Calculated properties

Our DFT code (PBE) gives Pt on 1-plane AlP on GaP(110) an n-type SBH of 1.47 eV, a log10 DOS at mid-gap of 14.10 per eV and cm², a work of separation W_sep of 1.58 J m⁻² and an interface slope parameter S of 0.11.
Our DFT code (PBE) gives Au on GaP(110) an n-type SBH of 1.54 eV, a log10 DOS at mid-gap of 14.41 per eV and cm², a work of separation W_sep of 1.44 J m⁻² and an interface slope parameter S of 0.042. Experiment gives Au on GaP a Schottky barrier for electrons of 1.27 eV (on one {111} polar face, (111) or (-1-1-1) not identified; ion-pumped evaporation, photoelectric).
VASP (PBE) predicts that Zr3Si5 on Si, 3/3 Al in plane 1, doped to 3 × 10²⁰ cm⁻³ has an n-type SBH of 0.225 eV, a depth of EF in the slab's own bands of 0.00 eV and a log₁₀ of the contact resistivity for p-type doping of -8.76 Ω cm².
Our DFT code (PBE) gives Ti on 3-plane ZnS on Si(110) an n-type SBH of 0.880 eV, a log10 DOS at mid-gap of 13.25 per eV and cm² and a work of separation W_sep of 0.807 J m⁻².